amorphous InZnO_x (In/Zn = 1/2), O atom (bonded to 1 In and 3 Zn; 3.96 Å from the defect) at interstitial H (charge +1; as a hydroxyl; nearest metals Zn at 2.4 Å, Zn at 2.4 Å, Zn at 2.5 Å, Zn at 2.6 Å and In at 2.6 Å) by DFT-r2SCAN (remark: not checked against measurements; a learned potential made the glass; without the cell's charged background, about 0.2 eV higher per unit of positive charge; with the core hole its sign may differ) => O 1s XPS binding energy shift (initial-state approximation) referenced to the mean of all O sites in the defect-free film 0.67 eV, O 1s binding energy shift without final-state effects, relative to the same atom in the absence of the defect 0.50 eV
amorphous multicomponent oxide with In, Ga and Zn cations in a mole ratio of 3:2:1, O atom (bonded to 3 In and 1 Zn; 3.76 Å from the defect) at interstitial H (charge -1; as a hydroxyl; nearest metals In at 2.4 Å, Zn at 2.4 Å, In at 2.5 Å, Ga at 2.6 Å and In at 3.1 Å) by DFT-r2SCAN (remark: not checked against measurements; a learned potential made the glass; metals trap two of the electrons, and in HSE06 such forms are almost never as stable as charge +1; without the cell's charged background, about 0.2 eV higher per unit of positive charge; with the core hole its sign may differ) => O 1s XPS binding energy shift (initial-state approximation) referenced to the mean of all O sites in the defect-free film -0.03 eV, O 1s binding energy shift without final-state effects, relative to the same atom in the absence of the defect 0.20 eV
amorphous InGaO_x (In/Ga = 1/5), O atom (bonded to 1 In and 3 Ga; to 3 Ga without the defect; 2.55 Å from the defect) at an O vacancy holding two H (charge 0; as two H on metals; the missing O was bonded to 1 In and 2 Ga; nearest metals Ga at 2.0 Å, In at 2.0 Å, Ga at 2.4 Å, Ga at 3.0 Å and Ga at 3.2 Å) by DFT-r2SCAN (remark: not checked against measurements; a learned potential made the glass; with the core hole its sign may differ) => O 1s XPS binding energy shift (initial-state approximation) referenced to the mean of all O sites in the defect-free film 0.12 eV, O 1s binding energy shift without final-state effects, relative to the same atom in the absence of the defect 0.28 eV
amorphous InZnO_x (In/Zn = 2/1), O atom (bonded to 3 In and 1 Zn; 3.95 Å from the defect) at interstitial H (charge -1; as H on metal; nearest metals In at 1.8 Å, In at 2.1 Å, In at 2.4 Å, Zn at 3.0 Å and Zn at 3.1 Å) by DFT-r2SCAN (remark: not checked against measurements; a learned potential made the glass; usually not the lowest form at this charge; without the cell's charged background, about 0.2 eV higher per unit of positive charge; with the core hole its sign may differ) => O 1s XPS binding energy shift (initial-state approximation) referenced to the mean of all O sites in the defect-free film 0.60 eV, O 1s binding energy shift without final-state effects, relative to the same atom in the absence of the defect -0.01 eV
amorphous InGaO_x (In/Ga = 1/2), O atom (bonded to 1 In and 2 Ga; 2.57 Å from the defect) at an O vacancy holding one H (charge -1; as H on metal; the missing O was bonded to 3 Ga; nearest metals Ga at 2.0 Å, Ga at 2.0 Å, Ga at 2.6 Å, In at 3.2 Å and Ga at 3.3 Å) by DFT-r2SCAN (remark: not checked against measurements; a learned potential made the glass; metals trap two of the electrons, and in HSE06 such forms are almost never as stable as charge +1; without the cell's charged background, about 0.2 eV higher per unit of positive charge; with the core hole its sign may differ) => O 1s XPS binding energy shift (initial-state approximation) referenced to the mean of all O sites in the defect-free film -0.17 eV, O 1s binding energy shift without final-state effects, relative to the same atom in the absence of the defect -0.37 eV
amorphous multicomponent oxide with In, Ga and Zn cations in a mole ratio of 3:1:2, O atom (bonded to 2 In and 2 Zn; 3.49 Å from the defect) at interstitial H (charge +1; as a hydroxyl; nearest metals Zn at 2.3 Å, Zn at 2.5 Å, Zn at 2.8 Å, Ga at 3.1 Å and Zn at 3.1 Å) by DFT-r2SCAN (remark: not checked against measurements; a learned potential made the glass; without the cell's charged background, about 0.2 eV higher per unit of positive charge; with the core hole its sign may differ) => O 1s XPS binding energy shift (initial-state approximation) referenced to the mean of all O sites in the defect-free film 0.27 eV, O 1s binding energy shift without final-state effects, relative to the same atom in the absence of the defect -0.07 eV
amorphous In-Zn oxide (In:Zn = 1:5), O atom (bonded to 5 Zn; to 4 Zn without the defect; 3.57 Å from the defect) at interstitial H (charge -1; as a hydroxyl; nearest metals Zn at 2.0 Å, Zn at 2.3 Å, Zn at 2.5 Å, Zn at 2.5 Å and Zn at 2.8 Å) by DFT-r2SCAN (remark: not checked against measurements; a learned potential made the glass; it may ionize in a larger cell; metals trap two of the electrons, and in HSE06 such forms are almost never as stable as charge +1; without the cell's charged background, about 0.2 eV higher per unit of positive charge; with the core hole its sign may differ) => O 1s XPS binding energy shift (initial-state approximation) referenced to the mean of all O sites in the defect-free film 0.02 eV, O 1s binding energy shift without final-state effects, relative to the same atom in the absence of the defect -0.08 eV
amorphous InGaO_x (In/Ga = 3/1), O atom (bonded to 2 In and 2 Ga; 3.20 Å from the defect) at an O vacancy holding two H (charge 0; as two H on metals; the missing O was bonded to 3 In and 1 Ga; nearest metals In at 2.1 Å, Ga at 2.2 Å, In at 2.3 Å, In at 2.4 Å and In at 3.3 Å) by DFT-r2SCAN (remark: not checked against measurements; a learned potential made the glass; with the core hole its sign may differ) => O 1s XPS binding energy shift (initial-state approximation) referenced to the mean of all O sites in the defect-free film -0.29 eV, O 1s binding energy shift without final-state effects, relative to the same atom in the absence of the defect 0.10 eV